| compound | symmetry | system | functional | result |
|---|---|---|---|---|
| monoclinic Cs₂SiS₃ | C2/m | -2.25% uniaxial strain along [010], other dimensions held | SCAN0 | theoretical min. direct gap 5.015 eV |
| tetragonal FeNiPd₂P₂ | P4̄m2 | - | r²SCAN | cell length a 3.587 Å; lattice constant c 5.853 Å; mass density 8.585 g/cm3; avg. NN distance rNN 2.250 Å; mean nearest-neighbour (NN) distance of nickel for a coordination number of 4 2.216 Å |